Computed values

monoclinic hafnium dioxide, F interstitial adjacent to a substitutional S impurity at the O site (Fᵢ–S(O)), charge -1, on the O site with 3 Hf at 2.04 to 2.14 Å, atom: S with 4 Hf at 2.41 to 2.73 Å, 1 F at 2.61 Å and 9 O at 2.61 to 3.06 Å, part of the defect / r2SCAN ΔSCF (remark: such values missed their lab check, which had only other elements) / core-level S 2p binding-energy shift (relative to S on O's site at charge 0) -0.32 eV / initial-state part of the S 2p shift (relative to S on O's site at charge 0) -0.27 eV / final-state (screening) part of the S 2p shift (relative to S on O's site at charge 0) -0.05 eV
α-quartz silicon dioxide, H interstitial adjacent to a substitutional S impurity at the O site (Hᵢ–S(O)), charge -1, atom: S with 2 Si at 2.02 to 2.40 Å, part of the defect / r2SCAN ΔSCF (remark: such values missed their lab check, which had only other elements) / core-level S 2p binding-energy shift (relative to S on O's site at charge 0) -2.53 eV / initial-state part of the S 2p shift (relative to S on O's site at charge 0) -2.35 eV / final-state (screening) part of the S 2p shift (relative to S on O's site at charge 0) -0.18 eV